DFT results

| crystal | case | theory | remark | ⁶⁷Zn NMR quadrupolar coupling parameter C_Q [MHz] |
|---|---|---|---|---|
| low-density amorphous InGaZnO₄ (4.75 g/cm³) | Zn atom (bonded to 4 O at 1.91 to 2.08 Å), quenched, defect-free, sample ID 6 | r2SCAN with semicore states | such values missed their lab check; a learned potential made the glass | -19.8 |